Relaxed structures from a DFT study of SiHCl2 adsorbed on Si-terminated CoSi2(111) precovered with 3.6 CO per nm²

They can include metastable forms and reference structures, such as a clean host or a free molecule. Learned potentials proposed many of the starting structures, and made any amorphous part.

A slab (C4Cl2Co36HO4Si73), relaxed in rev-vdW-DF2 with the first 54 atoms held:
120
Lattice="11.3475 0 0 -5.6737 9.8272 0 0 0 27.5" pbc="T T F"
Si 0 2.184 6
Si 3.783 2.184 6
Si 7.565 2.184 6
Si -1.891 5.46 6
Si 1.891 5.46 6
Si 5.674 5.46 6
Si -3.782 8.735 6
Si 0 8.735 6
Si 3.783 8.735 6
Co 1.891 1.092 6.772
Co 5.674 1.092 6.772
Co 9.456 1.092 6.772
Co 0 4.368 6.772
Co 3.783 4.368 6.772
Co 7.565 4.368 6.772
Co -1.891 7.643 6.772
Co 1.891 7.643 6.772
Co 5.674 7.643 6.772
Si 0 0 7.544
Si 3.783 0 7.544
Si 7.565 0 7.544
Si -1.891 3.276 7.544
Si 1.891 3.276 7.544
Si 5.674 3.276 7.544
Si -3.783 6.552 7.544
Si 0 6.552 7.544
Si 3.783 6.552 7.544
Si 1.891 1.092 9.088
Si 5.674 1.092 9.088
Si 9.456 1.092 9.088
Si 0 4.368 9.088
Si 3.783 4.368 9.088
Si 7.565 4.368 9.088
Si -1.891 7.643 9.088
Si 1.891 7.643 9.088
Si 5.674 7.643 9.088
Co 0 0 9.861
Co 3.783 0 9.861
Co 7.565 0 9.861
Co -1.891 3.276 9.861
Co 1.891 3.276 9.861
Co 5.674 3.276 9.861
Co -3.783 6.552 9.861
Co 0 6.552 9.861
Co 3.783 6.552 9.861
Si 0 2.184 10.633
Si 3.783 2.184 10.633
Si 7.565 2.184 10.633
Si -1.891 5.46 10.633
Si 1.891 5.46 10.633
Si 5.674 5.46 10.633
Si -3.782 8.735 10.633
Si 0 8.735 10.633
Si 3.783 8.735 10.633
Si 7.568 0.017 12.17
Si 11.318 0.006 12.162
Si -1.888 3.278 12.162
Si 1.877 3.304 12.161
Si 5.64 3.295 12.17
Si -0.03 6.548 12.161
Si 3.779 6.539 12.162
Si -3.788 6.579 12.162
Si -1.905 9.815 12.17
Co 3.747 2.18 12.941
Co 7.548 2.219 12.94
Co 0.006 8.731 12.941
Co 0.006 2.199 12.974
Co -1.911 5.451 12.976
Co 1.86 5.48 12.979
Co 5.684 5.48 12.998
Co 3.771 8.714 12.988
Co -3.819 8.758 13.001
Si 1.873 1.107 13.716
Si 5.656 1.101 13.669
Si 9.437 1.102 13.665
Si -0.019 4.377 13.731
Si 3.765 4.374 13.683
Si 7.554 4.378 13.711
Si 1.875 7.65 13.71
Si -1.903 7.654 13.685
Si 5.658 7.651 13.739
Si 0.015 2.215 15.25
Si 3.723 2.157 15.215
Si 7.517 2.248 15.21
Si -1.923 5.433 15.249
Si 0.029 8.744 15.21
Si 1.832 5.495 15.252
Si 5.692 5.465 15.279
Si 3.737 8.71 15.267
Si -3.82 8.79 15.28
Co 5.648 1.106 15.988
Co 9.426 1.103 15.958
Co 3.755 4.372 15.989
Co -1.905 7.66 15.996
Co -0.035 4.377 16.249
Co 1.865 1.108 16.383
Co 7.542 4.381 16.389
Co 1.877 7.663 16.366
Co 5.651 7.655 16.388
Si 7.538 0.136 16.628
Si 11.228 0.075 16.627
Si 5.553 3.222 16.644
Si 9.45 3.193 16.642
Si 3.751 6.452 16.64
Si -3.706 6.616 16.637
Si -0.091 6.586 16.622
Si -1.809 9.795 16.642
Si 1.918 3.354 16.652
C 1.956 0.991 18.125
C 7.383 4.399 18.128
C 5.634 7.67 18.137
C 1.894 7.841 18.104
Si -0.164 4.426 18.521
H -1.027 5.464 19.166
O 2.013 0.904 19.282
O 7.274 4.425 19.284
O 5.621 7.68 19.298
O 1.91 7.962 19.259
Cl -0.996 2.674 19.404
Cl 1.666 4.601 19.544

A slab (C4Cl2Co36HO4Si73), relaxed in rev-vdW-DF2 with the first 54 atoms held:
120
Lattice="11.3475 0 0 -5.6737 9.8272 0 0 0 27.5" pbc="T T F"
Si 0 2.184 6
Si 3.783 2.184 6
Si 7.565 2.184 6
Si -1.891 5.46 6
Si 1.891 5.46 6
Si 5.674 5.46 6
Si -3.782 8.735 6
Si 0 8.735 6
Si 3.783 8.735 6
Co 1.891 1.092 6.772
Co 5.674 1.092 6.772
Co 9.456 1.092 6.772
Co 0 4.368 6.772
Co 3.783 4.368 6.772
Co 7.565 4.368 6.772
Co -1.891 7.643 6.772
Co 1.891 7.643 6.772
Co 5.674 7.643 6.772
Si 0 0 7.544
Si 3.783 0 7.544
Si 7.565 0 7.544
Si -1.891 3.276 7.544
Si 1.891 3.276 7.544
Si 5.674 3.276 7.544
Si -3.783 6.552 7.544
Si 0 6.552 7.544
Si 3.783 6.552 7.544
Si 1.891 1.092 9.088
Si 5.674 1.092 9.088
Si 9.456 1.092 9.088
Si 0 4.368 9.088
Si 3.783 4.368 9.088
Si 7.565 4.368 9.088
Si -1.891 7.643 9.088
Si 1.891 7.643 9.088
Si 5.674 7.643 9.088
Co 0 0 9.861
Co 3.783 0 9.861
Co 7.565 0 9.861
Co -1.891 3.276 9.861
Co 1.891 3.276 9.861
Co 5.674 3.276 9.861
Co -3.783 6.552 9.861
Co 0 6.552 9.861
Co 3.783 6.552 9.861
Si 0 2.184 10.633
Si 3.783 2.184 10.633
Si 7.565 2.184 10.633
Si -1.891 5.46 10.633
Si 1.891 5.46 10.633
Si 5.674 5.46 10.633
Si -3.782 8.735 10.633
Si 0 8.735 10.633
Si 3.783 8.735 10.633
Si -0.004 0.028 12.159
Si 1.897 3.268 12.166
Si 5.649 3.289 12.183
Si 9.449 3.263 12.181
Si 3.758 6.545 12.167
Si -3.772 6.564 12.177
Si -0.008 6.567 12.17
Si -1.919 9.82 12.165
Si 1.899 9.82 12.169
Co 7.537 2.175 12.943
Co 5.665 5.49 12.945
Co 3.802 8.732 12.937
Co -0.008 8.756 12.949
Co 0.014 2.197 12.987
Co 3.774 2.161 12.989
Co -1.877 5.448 12.953
Co 1.863 5.448 12.954
Co -3.818 8.755 12.988
Si 5.663 1.089 13.737
Si 9.444 1.094 13.685
Si -0.009 4.373 13.744
Si 3.771 4.375 13.69
Si 7.556 4.373 13.681
Si -1.902 7.647 13.668
Si 1.886 7.649 13.663
Si 5.66 7.654 13.728
Si 1.881 1.097 13.753
Si 7.495 2.169 15.222
Si -1.848 5.455 15.249
Si 1.81 5.485 15.242
Si 5.655 5.535 15.226
Si 3.785 8.711 15.213
Si 0.005 8.754 15.242
Si -0.006 2.209 15.263
Si 3.788 2.168 15.269
Si -3.841 8.745 15.274
Co -1.923 7.66 15.945
Co 9.428 1.101 15.994
Co 3.766 4.39 15.993
Co 7.547 4.387 15.984
Co 1.887 7.666 15.954
Co 5.647 1.127 16.339
Co -0.021 4.334 16.32
Co 1.87 1.102 16.37
Co 5.659 7.66 16.364
Si 11.225 0.057 16.644
Si 9.318 3.232 16.625
Si 1.976 3.344 16.628
Si 5.665 3.421 16.63
Si -3.705 6.508 16.634
Si 3.67 6.524 16.645
Si -1.893 9.723 16.635
Si 1.948 9.782 16.653
Si -0.019 6.637 16.772
C -0.077 4.045 18.046
C 1.904 1.074 18.122
C 5.656 1.325 18.079
C 5.688 7.601 18.112
Si -0.011 7.226 19.039
O 5.652 1.461 19.234
O -0.094 3.793 19.181
H 0.029 8.707 19.152
O 1.93 1.051 19.282
O 5.704 7.573 19.272
Cl 1.656 6.503 20.039
Cl -1.721 6.597 20.031

A slab (C4Cl2Co36HO4Si73), relaxed in rev-vdW-DF2 with the first 54 atoms held:
120
Lattice="11.3475 0 0 -5.6737 9.8272 0 0 0 27.5" pbc="T T F"
Si 0 2.184 6
Si 3.783 2.184 6
Si 7.565 2.184 6
Si -1.891 5.46 6
Si 1.891 5.46 6
Si 5.674 5.46 6
Si -3.782 8.735 6
Si 0 8.735 6
Si 3.783 8.735 6
Co 1.891 1.092 6.772
Co 5.674 1.092 6.772
Co 9.456 1.092 6.772
Co 0 4.368 6.772
Co 3.783 4.368 6.772
Co 7.565 4.368 6.772
Co -1.891 7.643 6.772
Co 1.891 7.643 6.772
Co 5.674 7.643 6.772
Si 0 0 7.544
Si 3.783 0 7.544
Si 7.565 0 7.544
Si -1.891 3.276 7.544
Si 1.891 3.276 7.544
Si 5.674 3.276 7.544
Si -3.783 6.552 7.544
Si 0 6.552 7.544
Si 3.783 6.552 7.544
Si 1.891 1.092 9.088
Si 5.674 1.092 9.088
Si 9.456 1.092 9.088
Si 0 4.368 9.088
Si 3.783 4.368 9.088
Si 7.565 4.368 9.088
Si -1.891 7.643 9.088
Si 1.891 7.643 9.088
Si 5.674 7.643 9.088
Co 0 0 9.861
Co 3.783 0 9.861
Co 7.565 0 9.861
Co -1.891 3.276 9.861
Co 1.891 3.276 9.861
Co 5.674 3.276 9.861
Co -3.783 6.552 9.861
Co 0 6.552 9.861
Co 3.783 6.552 9.861
Si 0 2.184 10.633
Si 3.783 2.184 10.633
Si 7.565 2.184 10.633
Si -1.891 5.46 10.633
Si 1.891 5.46 10.633
Si 5.674 5.46 10.633
Si -3.782 8.735 10.633
Si 0 8.735 10.633
Si 3.783 8.735 10.633
Si -0.013 0.021 12.15
Si 7.568 0.019 12.171
Si 1.893 3.275 12.16
Si 5.645 3.294 12.165
Si 9.44 3.266 12.173
Si 3.777 6.539 12.168
Si -3.785 6.569 12.161
Si -0.031 6.565 12.177
Si -1.921 9.826 12.154
Co 1.864 5.456 12.931
Co 3.792 8.73 12.939
Co -0.014 8.767 12.94
Co 0.007 2.197 12.977
Co 3.768 2.167 12.993
Co 7.529 2.207 12.994
Co -1.914 5.447 12.977
Co 5.684 5.476 13.001
Co -3.819 8.757 12.996
Si 1.873 1.102 13.716
Si 5.655 1.1 13.717
Si 9.444 1.096 13.674
Si -0.015 4.376 13.724
Si 3.763 4.377 13.686
Si 7.551 4.377 13.741
Si -1.905 7.654 13.678
Si 1.878 7.651 13.664
Si 5.657 7.653 13.711
Si 1.831 5.472 15.196
Si 3.791 8.699 15.209
Si 0.011 8.784 15.21
Si 0.021 2.21 15.255
Si 3.742 2.151 15.268
Si 7.509 2.189 15.277
Si -1.899 5.444 15.256
Si 5.665 5.511 15.281
Si -3.853 8.776 15.268
Co 9.433 1.094 15.971
Co 3.752 4.377 15.996
Co -1.911 7.661 15.983
Co 1.873 7.656 15.983
Co -0.034 4.38 16.231
Co 1.87 1.108 16.4
Co 5.653 1.107 16.366
Co 7.546 4.373 16.395
Co 5.655 7.648 16.387
Si 11.229 0.062 16.65
Si 9.469 3.19 16.642
Si 5.555 3.335 16.621
Si -3.706 6.613 16.636
Si -0.006 6.634 16.607
Si -1.9 9.736 16.625
Si 1.968 9.775 16.645
Si 1.906 3.372 16.656
Si 3.654 6.512 16.653
C 1.976 1.058 18.145
C 5.72 1.103 18.112
C 7.422 4.369 18.14
C 5.625 7.607 18.133
Si -0.2 4.546 18.5
H -1.208 5.516 19.032
O 2.062 1.013 19.302
O 5.752 1.107 19.273
O 7.321 4.371 19.297
O 5.614 7.588 19.294
Cl -0.879 2.758 19.438
Cl 1.544 4.998 19.571

A slab (C4Cl2Co36HO4Si73), relaxed in rev-vdW-DF2 with the first 54 atoms held:
120
Lattice="11.3475 0 0 -5.6737 9.8272 0 0 0 27.5" pbc="T T F"
Si 0 2.184 6
Si 3.783 2.184 6
Si 7.565 2.184 6
Si -1.891 5.46 6
Si 1.891 5.46 6
Si 5.674 5.46 6
Si -3.782 8.735 6
Si 0 8.735 6
Si 3.783 8.735 6
Co 1.891 1.092 6.772
Co 5.674 1.092 6.772
Co 9.456 1.092 6.772
Co 0 4.368 6.772
Co 3.783 4.368 6.772
Co 7.565 4.368 6.772
Co -1.891 7.643 6.772
Co 1.891 7.643 6.772
Co 5.674 7.643 6.772
Si 0 0 7.544
Si 3.783 0 7.544
Si 7.565 0 7.544
Si -1.891 3.276 7.544
Si 1.891 3.276 7.544
Si 5.674 3.276 7.544
Si -3.783 6.552 7.544
Si 0 6.552 7.544
Si 3.783 6.552 7.544
Si 1.891 1.092 9.088
Si 5.674 1.092 9.088
Si 9.456 1.092 9.088
Si 0 4.368 9.088
Si 3.783 4.368 9.088
Si 7.565 4.368 9.088
Si -1.891 7.643 9.088
Si 1.891 7.643 9.088
Si 5.674 7.643 9.088
Co 0 0 9.861
Co 3.783 0 9.861
Co 7.565 0 9.861
Co -1.891 3.276 9.861
Co 1.891 3.276 9.861
Co 5.674 3.276 9.861
Co -3.783 6.552 9.861
Co 0 6.552 9.861
Co 3.783 6.552 9.861
Si 0 2.184 10.633
Si 3.783 2.184 10.633
Si 7.565 2.184 10.633
Si -1.891 5.46 10.633
Si 1.891 5.46 10.633
Si 5.674 5.46 10.633
Si -3.782 8.735 10.633
Si 0 8.735 10.633
Si 3.783 8.735 10.633
Si 7.564 0.001 12.154
Si 11.323 0.013 12.161
Si 1.895 3.291 12.171
Si 5.639 3.293 12.171
Si 9.446 3.269 12.178
Si 3.757 6.547 12.151
Si -3.787 6.574 12.168
Si -0.014 6.577 12.161
Si -1.91 9.817 12.165
Co 7.528 2.186 12.94
Co -1.892 5.465 12.929
Co 5.658 5.489 12.948
Co 0.01 2.197 12.977
Co 3.766 2.166 12.995
Co 1.86 5.481 12.98
Co 3.769 8.715 12.983
Co -3.819 8.758 13.002
Co 0.006 8.756 12.991
Si 1.874 1.103 13.741
Si 5.658 1.102 13.713
Si 9.438 1.101 13.659
Si -0.02 4.378 13.726
Si 3.766 4.378 13.689
Si 7.55 4.381 13.675
Si 5.654 7.649 13.712
Si -1.906 7.65 13.685
Si 1.876 7.65 13.711
Si 7.491 2.212 15.209
Si -1.903 5.445 15.193
Si 5.675 5.52 15.22
Si -0.005 2.227 15.259
Si 3.773 2.175 15.28
Si 1.831 5.501 15.256
Si -3.85 8.739 15.28
Si 3.76 8.69 15.255
Si 0.022 8.765 15.261
Co 9.425 1.101 15.947
Co 3.757 4.383 15.998
Co 7.544 4.384 16.006
Co -1.91 7.655 15.998
Co -0.034 4.375 16.232
Co 1.866 1.113 16.392
Co 5.642 1.112 16.365
Co 1.868 7.667 16.378
Co 5.649 7.662 16.386
Si 7.628 0.088 16.613
Si 11.227 0.074 16.622
Si 9.371 3.249 16.616
Si -0.103 6.57 16.628
Si -1.91 9.739 16.618
Si 1.912 3.369 16.655
Si 5.655 3.406 16.651
Si -3.71 6.503 16.663
Si 3.758 6.459 16.656
C 1.947 1.026 18.139
C 5.626 1.167 18.111
C 5.696 7.675 18.131
C 1.857 7.822 18.12
Si -0.242 4.396 18.506
H -1.139 5.418 19.131
O 2.014 0.951 19.294
O 5.614 1.19 19.272
O 5.714 7.688 19.292
O 1.851 7.949 19.274
Cl -1.016 2.621 19.387
Cl 1.584 4.615 19.541

A slab (C4Cl2Co36HO4Si73), relaxed in rev-vdW-DF2 with the first 54 atoms held:
120
Lattice="11.3475 0 0 -5.6737 9.8272 0 0 0 27.5" pbc="T T F"
Si 0 2.184 6
Si 3.783 2.184 6
Si 7.565 2.184 6
Si -1.891 5.46 6
Si 1.891 5.46 6
Si 5.674 5.46 6
Si -3.782 8.735 6
Si 0 8.735 6
Si 3.783 8.735 6
Co 1.891 1.092 6.772
Co 5.674 1.092 6.772
Co 9.456 1.092 6.772
Co 0 4.368 6.772
Co 3.783 4.368 6.772
Co 7.565 4.368 6.772
Co -1.891 7.643 6.772
Co 1.891 7.643 6.772
Co 5.674 7.643 6.772
Si 0 0 7.544
Si 3.783 0 7.544
Si 7.565 0 7.544
Si -1.891 3.276 7.544
Si 1.891 3.276 7.544
Si 5.674 3.276 7.544
Si -3.783 6.552 7.544
Si 0 6.552 7.544
Si 3.783 6.552 7.544
Si 1.891 1.092 9.088
Si 5.674 1.092 9.088
Si 9.456 1.092 9.088
Si 0 4.368 9.088
Si 3.783 4.368 9.088
Si 7.565 4.368 9.088
Si -1.891 7.643 9.088
Si 1.891 7.643 9.088
Si 5.674 7.643 9.088
Co 0 0 9.861
Co 3.783 0 9.861
Co 7.565 0 9.861
Co -1.891 3.276 9.861
Co 1.891 3.276 9.861
Co 5.674 3.276 9.861
Co -3.783 6.552 9.861
Co 0 6.552 9.861
Co 3.783 6.552 9.861
Si 0 2.184 10.633
Si 3.783 2.184 10.633
Si 7.565 2.184 10.633
Si -1.891 5.46 10.633
Si 1.891 5.46 10.633
Si 5.674 5.46 10.633
Si -3.782 8.735 10.633
Si 0 8.735 10.633
Si 3.783 8.735 10.633
Si 3.777 0.006 12.147
Si 0.007 0.017 12.181
Si 1.88 3.261 12.182
Si 5.68 3.271 12.168
Si 9.437 3.286 12.18
Si -3.775 6.549 12.168
Si -0.005 6.571 12.164
Si 3.759 6.564 12.177
Si 1.872 9.822 12.164
Co 3.794 2.168 12.941
Co 5.668 5.463 12.913
Co -3.759 8.736 12.94
Co -0.028 2.199 13.003
Co 7.556 2.163 12.992
Co -1.878 5.477 12.991
Co 1.861 5.45 12.954
Co -0.033 8.755 12.987
Co 3.775 8.764 12.951
Si 1.888 1.096 13.694
Si 5.659 1.097 13.728
Si 3.773 4.369 13.66
Si 7.552 4.375 13.686
Si 1.882 7.649 13.671
Si -1.902 7.651 13.726
Si 5.67 7.652 13.653
Si 9.443 1.094 13.761
Si -0.011 4.376 13.762
Si 3.808 2.189 15.215
Si 5.614 5.496 15.187
Si -3.765 8.716 15.212
Si 3.795 8.738 15.248
Si -0.028 2.198 15.298
Si 7.512 2.165 15.274
Si 1.885 5.445 15.252
Si -1.899 5.511 15.276
Si -0.065 8.77 15.265
Co 5.686 7.672 15.944
Co 1.879 1.105 16.008
Co 3.762 4.356 15.958
Co 7.54 4.381 15.988
Co 1.862 7.659 15.954
Co 5.66 1.104 16.373
Co 9.433 1.107 16.354
Co -0.032 4.374 16.359
Co -1.903 7.649 16.378
Si 9.333 3.338 16.616
Si 7.439 6.513 16.644
Si 0.085 6.608 16.639
Si 1.878 9.725 16.626
Si 3.676 0.063 16.658
Si 1.976 3.245 16.662
Si 5.641 3.413 16.656
Si 3.779 6.552 16.709
Si -5.595 9.772 16.654
C 9.458 1.132 18.106
C 5.694 1.159 18.121
C -0.118 4.267 18.107
C -1.941 7.588 18.126
Si 4.014 6.734 19.031
O 5.719 1.18 19.282
O 9.462 1.16 19.267
O -0.206 4.181 19.261
O -1.953 7.552 19.286
H 4.212 8.141 19.483
Cl 5.663 5.651 19.691
Cl 2.352 5.988 20.015

A slab (C4Co36O4Si72), relaxed in rev-vdW-DF2 with the first 54 atoms held:
116
Lattice="11.3475 0 0 -5.6737 9.8272 0 0 0 27.5" pbc="T T F"
Si 0 2.184 6
Si 3.783 2.184 6
Si 7.565 2.184 6
Si -1.891 5.46 6
Si 1.891 5.46 6
Si 5.674 5.46 6
Si -3.782 8.735 6
Si 0 8.735 6
Si 3.783 8.735 6
Co 1.891 1.092 6.772
Co 5.674 1.092 6.772
Co 9.456 1.092 6.772
Co 0 4.368 6.772
Co 3.783 4.368 6.772
Co 7.565 4.368 6.772
Co -1.891 7.643 6.772
Co 1.891 7.643 6.772
Co 5.674 7.643 6.772
Si 0 0 7.544
Si 3.783 0 7.544
Si 7.565 0 7.544
Si -1.891 3.276 7.544
Si 1.891 3.276 7.544
Si 5.674 3.276 7.544
Si -3.783 6.552 7.544
Si 0 6.552 7.544
Si 3.783 6.552 7.544
Si 1.891 1.092 9.088
Si 5.674 1.092 9.088
Si 9.456 1.092 9.088
Si 0 4.368 9.088
Si 3.783 4.368 9.088
Si 7.565 4.368 9.088
Si -1.891 7.643 9.088
Si 1.891 7.643 9.088
Si 5.674 7.643 9.088
Co 0 0 9.861
Co 3.783 0 9.861
Co 7.565 0 9.861
Co -1.891 3.276 9.861
Co 1.891 3.276 9.861
Co 5.674 3.276 9.861
Co -3.783 6.552 9.861
Co 0 6.552 9.861
Co 3.783 6.552 9.861
Si 0 2.184 10.633
Si 3.783 2.184 10.633
Si 7.565 2.184 10.633
Si -1.891 5.46 10.633
Si 1.891 5.46 10.633
Si 5.674 5.46 10.633
Si -3.782 8.735 10.633
Si 0 8.735 10.633
Si 3.783 8.735 10.633
Si 3.758 -0.001 12.162
Si 7.567 0.02 12.178
Si 11.333 0.008 12.151
Si 1.894 3.274 12.167
Si 5.648 3.291 12.173
Si 9.439 3.264 12.178
Si 3.786 6.549 12.167
Si -3.794 6.573 12.161
Si -0.028 6.568 12.182
Co 0.006 2.178 12.948
Co -1.925 5.454 12.949
Co 1.881 5.465 12.91
Co 3.791 8.733 12.948
Co -0.012 8.767 12.949
Co 3.77 2.168 12.996
Co 7.531 2.203 13
Co 5.681 5.477 12.996
Co -3.816 8.754 12.992
Si 1.873 1.1 13.723
Si 5.656 1.099 13.748
Si 9.447 1.097 13.694
Si -0.013 4.374 13.676
Si 3.764 4.378 13.693
Si 7.55 4.379 13.748
Si -1.905 7.651 13.685
Si 1.879 7.651 13.676
Si 5.657 7.654 13.724
Si 0.026 2.198 15.221
Si -1.909 5.444 15.231
Si 1.843 5.487 15.171
Si 3.783 8.705 15.221
Si 0.004 8.757 15.23
Si 3.726 2.17 15.279
Si 7.532 2.202 15.291
Si 5.657 5.515 15.279
Si -3.849 8.773 15.266
Co 9.436 1.103 16.006
Co -0.026 4.378 16.002
Co 3.754 4.383 16.006
Co -1.914 7.656 15.992
Co 1.869 7.66 16.002
Co 1.873 1.104 16.371
Co 5.65 1.109 16.362
Co 7.537 4.378 16.362
Co 5.654 7.653 16.372
Si 11.235 0.065 16.649
Si 5.56 3.341 16.618
Si -3.709 6.61 16.631
Si -0.011 6.557 16.642
Si -1.906 9.733 16.631
Si -1.815 3.238 16.652
Si 1.857 3.411 16.67
Si 3.648 6.513 16.67
Si 1.962 9.779 16.652
C 5.694 1.11 18.108
C 1.906 1.151 18.116
C 7.556 4.334 18.109
C 5.628 7.604 18.117
O 5.712 1.117 19.27
O 1.929 1.169 19.278
O 7.556 4.311 19.27
O 5.624 7.578 19.279
